Computed values

When a (001)-oriented surface of MoK2O4 [C2/m] (terminated by 2 O over KMo) is calculated with DFT (r2SCAN), the surface energy γ is 0.35 J/m^2.
When the (100) surface of SrLa2O4 [Fd-3m] (ending in half a plane of Sr over 2 O, from the bulk band edges) is calculated with DFT (r2SCAN), the EA is 0.49 eV.